DFT results

Formula	Space group	Case	Functional	Remark	Result
SiH2Cl2* → SiHCl2* + H*, Co/Si-terminated CoSi(100), 1.3 iPr-amd nm⁻² precoverage	-	1.56 nm² cell, iPr-amd: N,N'-diisopropylacetamidinate	harmonic transition-state theory on r²SCAN+rVV10//rev-vdW-DF2	the same calculation in rev-vdW-DF2 missed its lab check on clean surfaces' barriers; the slab's lower magnetic state isn't used	300 °C reverse rate constant per site at unit coverages, log10(k/s⁻¹) 8.1; base-10 logarithm of the reaction probability per incident gas molecule at 300 °C, if not blocked by the layer 0.0
aqueous cleavage of the Si-O bond of SiF3-OSO2OH (a cluster model of SiO2 in sulfuric acid) by HF with H3O⁺	-	microsolvated by 3 additional H2O, c(preassociated etchant) = 1 mol/L, associative path	LC-ωPBE-D3(BJ)/SMD//B3LYP-D4	this method missed its lab check	Gibbs free energy change for forming the intermediate adduct from the separated reactants at 25 °C -32.6 kJ mol⁻¹
homogeneous gas-phase step Al(N(CH3)2)3 + H ⟶ H2 + Al(CH3NCH2)(N(CH3)2)2	-	-	ωB97X-D3(BJ)	-	activation entropy ΔS‡ at 298 K and 1 bar for the doublet pathway from isolated reactants -82.9 J/(mol K); ΔZPE‡ (doublet, relative to separated reactants) -5.4 kJ mol⁻¹
reaction Al(dmap)(CH3)2* → Al(CH3)2* + dmap* on Al/Cu-terminated η2-CuAl(001) (axes b < c < a)	-	dmap: 1-dimethylamino-2-propoxide	optB88-vdW//rev-vdW-DF2	the same calculation in rev-vdW-DF2 missed its lab check; the barrier may be too low, as DFT didn't follow the whole path	activation energy (Ea) relative to the adsorbed reactant state 0.99 eV; transition-state energy relative to the gas-phase reactant -1.00 eV
cubic ZrC	Fm-3m, cubic	interstitial F diffusion, stable configuration: substitutional F on the C sublattice plus the ejected C atom	PBEsol on rescaled r²SCAN geometries	not checked against measurements; reaching this path from the most stable site may cost more	activation barrier for 3D migration neglecting zero-point vibrational energy 3.35 eV; ZPE-corrected 3D migration barrier (ZPE from r2SCAN) 3.37 eV
AlCl2* → AlCl* + Cl* on the Al-terminated Ni2Al3(10-11) surface	-	-	r²SCAN+rVV10//rev-vdW-DF2	the same calculation in rev-vdW-DF2 missed its lab check	activation energy (Ea) relative to the adsorbed reactant state 0.09 eV
Mo(N(CH3)2)4 adsorbed on Si-terminated tetragonal MoSi2(112) precovered with 4.8 CH3 per nm²	-	simulation cell of 1.65 nm² in the surface plane	rev-vdW-DF2	-	q_ads (Bader) 0.34 e; work function shift upon adsorption -1.18 eV; largest harmonic frequency of the adsorbed species 3039 1/cm
Si0.5Ge0.5(100)-(2×1):H (one H per dimer atom)	-	etch step (*Ge)2(*SiH)Ge• + CH2F2(g) → (*Ge)2(*SiH)GeF + CH2F(g) (the dangling bond taking F from CH2F2), periodic slab with a lateral area of 1.22 nm²	HSE06-D3(BJ)//r²SCAN+rVV10	its k-points omit Γ, so the gap may be too wide; one random arrangement of the alloy	lowest unoccupied orbital energy ε_LUMO of the slab relative to E_vac (post-step, any volatile product removed) -3.56 eV
Al(CH3)3 on NiAl(110), Al/Ni-terminated, precovered with EtCp at 3.0 nm⁻²	-	simulation cell of 1.64 nm² in the surface plane	rev-vdW-DF2	this method missed its lab check on clean surfaces; it may split as it lands; the clean surface's cell may differ in width; it binds differently on the clean surface	change in E_ads with respect to the pristine surface (positive = less strongly bound) 0.10 eV
Si-H bond of SiH2(SiH3)-H, a model cluster for silicon, oxidized by aqueous H2O2 in the presence of NH3	-	alternative pathway (not the lowest found), one-step oxidation, +3 explicit H2O, 1 M etchant preassociated	LC-ωPBE-D3(BJ)/SMD//B3LYP-D4	this method missed its lab check	overall free-energy barrier ΔG‡ (25 °C, largest climb from the reactants or any earlier minimum) 134.7 kJ mol⁻¹
the reaction O3* → O2* + O* on Ir(211) precovered with 9.1 O per nm²	-	1.09 nm² cell	RPBE//rev-vdW-DF2	the layer rearranges into a higher form than its reference, and a lower one may exist; the layer has a lower arrangement that the search missed; the search may have missed a lower arrangement of the layer; no saddle, as the path falls straight to the products	maximum energy along the proposed path relative to the separately adsorbed products 2.33 eV
aqueous conversion of [Hf(C7H3NO4)(OH)2(H2O)2] (pentagonal bipyramidal, singlet, ligand bound by 2 carboxyl O and 1 ring N) to [Hf(C7H3NO4)(OH)2(H2O)3] (dodecahedral, singlet, ligand bound by 2 carboxyl O and 1 ring N)	-	balanced by liquid water; ligand, in any protonation state: dipicolinate	PBE0-D3(BJ)/SMD//B3LYP-D4 with no outer waters	not checked against measurements	ΔG°(25 °C) 27.3 kJ mol⁻¹